First-principles data

Q: What does DFT-LDA give for the (100) surface of In3Al2AsSb4 (C2, no. 5) (film 19.8 angstroms in thickness)?
A: The ionization potential is 4.88 eV.